Computed values

Calculations on a Ga atom (bonded to 4 O; 3.82 Å from the defect) at interstitial H (charge -1; as a hydroxyl; nearest metals In at 2.7 Å, In at 2.9 Å, Ga at 3.1 Å, Ga at 3.2 Å and In at 3.2 Å) in amorphous In-Ga-Zn oxide (In:Ga:Zn = 1:2:1) with HSE06 on r2SCAN geometries (remark: such values missed their lab check; a learned potential made the glass; metals trap two of the electrons, and in HSE06 such forms are almost never as stable as charge +1; includes a lasting rearrangement of the glass) yield a quadrupole coupling C_Q of ⁷¹Ga of 18.9 MHz.
With PBEsol (partly with r2SCAN force constants) + T-matrix and Boltzmann transport, we obtain for an As(In) center in ZnInGaO₄ in R3m (ordered host, 1×10²⁰ defects per cm³ in charge state +2, at 300 K, within the RTA, excluding free-carrier scattering) (remark: the same calculation in r2SCAN missed its lab check on dopants that give free carriers; the defect's scattering is probably a little low; the real, disordered material conducts heat much less well) a phonon mean free path (below which 50% of the heat is carried) of 210 nm.
Calculations on the reaction CH3CH2I* → C2H5* + I* on Mo(110) precovered with 3.6 PF3 per nm² (1.12 nm² cell) with RPBE//rev-vdW-DF2 (remark: further bonds break past the saddle) yield an activation barrier from the adsorbed reactant of 0.23 eV, a reverse activation barrier from the separately adsorbed products of 2.07 eV and an energy of the transition state less that on the clean surface, both relative to the gas of -0.15 eV.
With r2SCAN on HSE06 geometries, we obtain for a Co(Si) center in sinoite (Si₂N₂O) (charge -2, spin 3/2, about C1 symmetry, nucleus: Co with 1 O at 1.87 Å and 3 N at 1.95 to 1.96 Å, part of the defect and with the most spin) (remark: not checked against measurements) a quadrupole coupling eQVzz/h of ⁵⁹Co of 45.1 MHz.
Calculations on the reaction H2O(g) → OH* + H* (dissociative adsorption) at the two atoms of one dimer (bare As and bare As) on clean InAs(001)-β2(2×4) (topmost dimer, cell area 2.96 nm²) with transition-state theory on rev-vdW-DF2//r2SCAN+rVV10 (remark: r2SCAN+rVV10 missed its lab check on barriers; a higher saddle may lie on the way) yield a log10 of the rate of crossing the barrier in s⁻¹ (from the gas at 1 Torr, per free site, 400 °C) of -9.1, a log10 of the rate of crossing the barrier in s⁻¹ (from the gas at 1 Torr, per free site, 550 °C) of -6.8 and a log10 of the rate of crossing the barrier in s⁻¹ (from the gas at 1 Torr, per free site, 700 °C) of -5.2.
With r2SCAN, we obtain for an In atom (bonded to 5 O; 3.58 Å from the defect) at an O vacancy with one H 3.3 Å away (charge -1; as H on metal; the missing O was bonded to 2 Ga and 1 Zn; the metals nearest to the vacant site are Ga at 1.6 Å, In at 2.0 Å, Ga at 2.2 Å, Zn at 3.3 Å and In at 3.7 Å) in amorphous In-Ga-Zn oxide (In:Ga:Zn = 10:1:1) (remark: such values missed their lab check, which had only other elements; a learned potential made the glass; it may ionize in a larger cell; metals trap two of the electrons, and in HSE06 such forms are almost never as stable as charge +1; includes a lasting rearrangement of the glass) a quadrupole coupling C_Q of ¹¹⁵In of 90 MHz and a field-gradient asymmetry η of 0.87.
With r2SCAN, we obtain for oxygen vacancy near the a-La₂O₃/a-SiO₂ interface (d_int = 1.8 Å (in a-La₂O₃, from interface #1)) (remark: one site in one model; one charge is only metastable; the glass itself may hold the carrier; the defect moves or rebonds away from this site; a nearby site is lower; a lower state of another sort isn't counted; a lower structure may be missing; the same calculation in HSE06 missed its lab check) a transition level above valence band of amorphous La2O3 (+2/+1) of 3.79 eV.
Calculations on an O atom (bonded to 3 Ga; 3.86 Å from the defect) at interstitial H (charge +1; as a hydroxyl; nearest metals Ga at 2.4 Å, Ga at 2.5 Å, Ga at 2.5 Å, Ga at 2.6 Å and Ga at 3.0 Å) in amorphous Ga2O3 with r2SCAN (remark: not checked against measurements; a learned potential made the glass; without the cell's charged background, about 0.2 eV higher per unit of positive charge; with the core hole its sign may differ) yield an initial-state O 1s binding-energy shift (relative to its element's mean in the defect-free film) of -0.14 eV and an initial-state O 1s binding-energy shift (relative to the same atom without the defect) of 0.20 eV.